Simulation summary

crystal & case & method & Fe–H distance [Å] & iron–carbon distance (centre to ligand) [Å] & minimum C-Fe-C angle [degrees] & largest angle subtended at Fe by two C atoms [degrees] & smallest carbon–iron–hydrogen angle [degrees] & largest angle subtended at Fe by C and H [degrees] \\
\hline
gaseous FeH(CO)3 & name: tricarbonylhydridoiron & ωB97X-D3(BJ) & 1.552 & 1.823 & 100 & 160 & 80 & 180 \\